Simulation summary

dielectric-dependent r²SCAN hybrid on r²SCAN geometries run on cubic Si (elemental silicon) (Fd-3m, No. 227), O interstitial at the 30° Shockley partial dislocation, Burgers vector 1/6⟨112⟩, line along ⟨110⟩, glide plane (111), core structure: glide set, with its core atoms paired along the line, one defect per 15.4 Å of line (remark: the same calculation in r2SCAN missed its lab check; may be wrong, to judge by measurements) finished: binding energy to the dislocation (positive if they attract, charge 0) = 0.94 eV